Computed values

At the Boltzmann equation in r2SCAN+rVV10 level, Na2PtS2 in Cmc2_1 shows a share of the lattice thermal conductivity that is tunnelling between modes at 300 K by the Boltzmann equation in r2SCAN of 5.00 %, a ratio of the best direction's lattice thermal conductivity to the worst's at 300 K by the Boltzmann equation in r2SCAN of 5.92, a lattice thermal conductivity in its worst direction at 300 K by the Boltzmann equation in r2SCAN of 1.21 W/(m K), a mean width of the phonons, as a share of their frequency, at 300 K by the Boltzmann equation in r2SCAN of 3.00 % and a mean lattice thermal conductivity in r2SCAN with dispersion forces at 300 K of 3.24 W/(m K).